r2SCAN+rVV10 predicts that Ba3Sr3As4P2 (space group P-62m) has a calculated energy gap of 0.58 eV. HSE06 predicts that Rb$_{2}$NaRhBr$_{6}$ (space group P$\bar{3}$m1) has a calculated energy gap of 2.95 eV. HSE06 predicts that K$_{3}$PaSn$_{2}$S$_{6}$ (space group C2/m) has a calculated energy gap of 2.06 eV. HSE06 predicts that Ca$_{3}$B$_{2}$N$_{4}$ (space group C2/m) has a calculated energy gap of 3.91 eV. HSE06 gives AgNiSe2 (space group P63/mmc) a calculated energy gap of 0.00 eV. HSE06 predicts that Mn$_{2}$CrGeS$_{6}$ (space group R3) has a calculated energy gap of 0.00 eV. HSE06 predicts that C$_{5}$H$_{5}$CoN$_{7}$O$_{2}$ (space group P2$_{1}$/c) has a calculated energy gap of 3.32 eV. HSE06 predicts that HgIn$_{6}$Te$_{4}$ (space group P$\bar{1}$) has a calculated energy gap of 0.00 eV. HSE06 gives C$_{16}$H$_{14}$N$_{2}$O$_{5}$ (space group P$\bar{1}$) a calculated energy gap of 1.67 eV. r²SCAN gives NaZnF$_{4}$ (space group P2$_{1}$/c) a calculated energy gap of 0.76 eV. HSE06 gives Sr$_{6}$Ga$_{3}$O (space group Cmc2$_{1}$) a calculated energy gap of 0.00 eV. r²SCAN gives Na$_{2}$AgF$_{6}$ (space group P2$_{1}$/c) a calculated energy gap of 0.86 eV.